(10-10) Bi2AsTe surface (space group R-3m, no. 166), t_film = 3.9 Å by r2SCAN (remark: doubtful) → WF 4.77 eV
Ba6IrPt (space group R-3), (11-20) surface, 11.4 Å film by HSE06 (remark: doubtful: it includes the strain energy of another functional's geometry) → surface energy γ 0.44 J/m²